ScGa2InN4 [Pmm2] by r²SCAN → mean electron effective mass 0.24 m_e
HfPd5Al4 [P4/mmm] by GGA-PBEsol → formation energy -0.8 eV/atom
W2NiPt [Pmm2], under 2 GPa pressure by HSE → calculated band gap 0.0 eV
MnAl6 [Cmcm], ε = -2.4% along [010], all other strain components zero by r²SCAN → density of states within about 0.4 eV of the Fermi level 0.292 states/eV per atom, energy relative to the unstrained cell 6.313 meV/atom, uniaxial stress, positive in tension -5.795 GPa
CH4N2O [P2_12_12], under 1 GPa pressure by r²SCAN+D3(BJ) → hole mass (harmonic mean over directions) 3.926 m_e
As2SSe2 [R-3m] by rev-vdW-DF2 (remark: without LO-TO splitting) → highest zone-center phonon frequency 257 cm-1
In3Ga4P6As [R3m], +3% biaxial strain in the (0001) plane, other dimensions held by GGA-PBEsol → mean electron effective mass 0.05 m_e
BaAuZn2Pb [I4mm], on the lattice of BaAuZn2Ge by r²SCAN+rVV10 → calculated band gap 0.0 eV